Computed values

Formula & Space group & Method & Calculated band gap E$_{g}$ [eV] \\
\hline
LiPbVO4 & P21/m & hybrid DFT (HSE06) & 4.3 \\
ordered Sr$_{0.5}$Ca$_{0.5}$Te & P6$_{3}$/mmc, No. 194 & hybrid DFT (HSE06) & 2.2 \\
Cd$_{2}$(SeO$_{3}$)F$_{2}$ & Pnma, No. 62 & DFT (r2SCAN) & 4.0 \\
KAg$_{4}$Hg$_{3}$F$_{12}$ & Im-3, No. 204 & hybrid DFT (HSE06) & 0.0 \\